First-principles data

[SG4] Y3PtGa3Sn2 (P-62m), (10-10) surface, 18.8 Å film: average DOS within approximately ±0.2 eV of the Fermi level = 0.410 states/eV per atom
[GGA-PBEsol] VRh₂Ga (I4/mmm): average DOS within approximately ±0.2 eV of the Fermi level = 0.829 states/eV per atom, Fermi velocity averaged over the Fermi surface = 2.446 10⁵ m/s, spin polarisation near the Fermi level = 32.84 %, VRH shear modulus G = 82.56 GPa, isotropic Young's modulus in the Voigt–Reuss–Hill (VRH) scheme = 222.1 GPa, C11 = 301.7 GPa